| Formula | Space group | Theory | Formation energy referenced to the R-3m phases of RbIBr₂ and RbICl₂ [meV/atom] |
|---|---|---|---|
| Br1 Cl1 I1 Rb1 | R3m, rhombohedral | RPA@r²SCAN | 2.085 |